Computed values

Task: estimate the r²SCAN+rVV10 result for Cs2Cu2SeS (space group Amm2).
Answer: electron effective mass 0.38 mₑ

Task: estimate the r²SCAN+U result for orthorhombic chromium niobate (CrNbO4) (space group Pbcn, orthorhombic).
Answer: absolute value of eQV_zz/h at the niobium nucleus 29.6 MHz and highest zero-field quadrupole resonance frequency of the Nb nuclei 4.52 MHz

Q: What does r2SCAN give for SrAg3In6 (space group P21/m)?
A: The EFG Vzz (Sr) is 0.91 ×10²¹ V/m², the strontium electric field gradient (EFG) asymmetry parameter is 0.43, the absolute value of eQV_zz/h at the strontium nucleus is 6.69 MHz and the highest zero-field quadrupole resonance frequency of the Sr nuclei is 1.10 MHz.

Task: estimate the GW (G0W0@r²SCAN) result for trigonal barium tetragermanate (BaGe4O9) (space group P321, trigonal).
Answer: calculated Eg^dir 6.17 eV, Z_VBM 0.78, quasiparticle weight at the conduction band minimum 0.84, calculated Eg (with SOC) 6.16 eV and calculated direct band gap with SOC 6.17 eV

Q: What does r2SCAN give for cubic AgAuCaY (space group F-43m, cubic)?
A: The average Bader volume per Ca atom is 13.6 Å^3, the average Bader volume per Y atom is 16.9 Å^3, the average Bader volume per Ag atom is 29.2 Å^3 and the average Bader volume per Au atom is 33.9 Å^3.

Task: estimate the r2SCAN result for tetragonal HfInTiZn (space group P4mm, tetragonal).
Answer: d ln μ/d ln V of the magnetic moment μ 1.33 and bulk modulus 106 GPa

Task: estimate the r2SCAN result for Ti6IrBi (space group Pm-3).
Answer: magnetic moment per atom 0.00 Bohr magnetons per atom

Task: estimate the r2SCAN result for orthorhombic strontium monosilicide (SrSi) (space group Pnma, orthorhombic).
Answer: stiffness matrix element C44 35.4 GPa, stiffness matrix element C55 32.2 GPa and stiffness matrix element C66 44.7 GPa

Q: What does r2SCAN give for orthorhombic AlCu2Mg2 (space group Immm, orthorhombic)?
A: The average Bader volume per Mg atom is 6.5 Å^3, the average Bader volume per Cu atom is 26.3 Å^3 and the average Bader volume per Al atom is 15.5 Å^3.

Q: What does r²SCAN+U+rVV10 give for tetragonal Cl6CrCs2Sr (space group I4/mmm, tetragonal)?
A: The electron effective mass is 1.90 mₑ.

Q: What does r2SCAN give for tetragonal AcNaO4Ti (space group P4/nmm, tetragonal)?
A: The mean atomic volume is 13.8 Å3/atom.

Task: estimate the r2SCAN result for orthorhombic AgSr2Zn (space group Amm2, orthorhombic).
Answer: visible transmittance T_vis at a film thickness of 10 nm 49 %, width of the energy range where the principal components of Re ε differ in sign 0.00 eV and absorptive part ε2 of the interband dielectric function averaged from 800 to 2500 nm 35

Q: What does r²SCAN+rVV10 give for SiSeS (space group Ima2)?
A: The mh* (∥ a) is 1.2 mₑ, the hole eff. mass (c direction) is 1.4 mₑ and the hole effective mass along b is 9.5 mₑ.

Task: estimate the r2SCAN result for CaY2Pd (space group Cmcm).
Answer: plasma frequency 2.07 eV, root-mean-square Fermi velocity 2.36 ×10⁵ m/s, bulk resistivity × electron mean free path 29.0 ×10⁻¹⁶ Ω m², lowest plasma frequency ωp 1.70 eV, maximum plasma frequency 2.29 eV and resistivity scaling figure of merit ρλ for the best axis 25.2 ×10⁻¹⁶ Ω m²

Q: What does r2SCAN give for trigonal MgSr2Zn6 (space group P-3m1, trigonal)?
A: The width of the energy range where the principal components of Re ε differ in sign is 0.00 eV and the absorptive part ε2 of the interband dielectric function averaged from 800 to 2500 nm is 54.

Q: What does r²SCAN+rVV10 give for rhombohedral K2Rb2Sb2Zn (space group R-3m, rhombohedral)?
A: The hull distance is 25 meV atom⁻¹, the atomisation energy per atom is 2.07 eV atom⁻¹, the D_calc is 2.98 g/cm3 and the E_form (SOC) is -0.533 eV atom⁻¹.